DFT results

[PET-OMat-S (machine-learned potential)] Pt2Co2SiTi3 (Pm): cell volume per atom = 14 Å³ per atom
[DFT-LDA] AlB2N3 (P3m1) (remark: doubtful: it includes the strain energy of another functional's geometry): E_f = -1.0 eV/atom
[GGA-PBEsol] NaLiAs2Se4 (Cm), +2% uniaxial strain along [010]: harmonic average of the effective mass of holes over crystal directions = 0.640 m_e, ΔE vs. the undeformed cell = 2.365 meV/atom, tension-positive uniaxial stress = 1.736 GPa
[r²SCAN] NbMo (Pm-3m) (remark: without LO-TO splitting): highest-frequency Γ mode without LO–TO splitting = 254 cm-1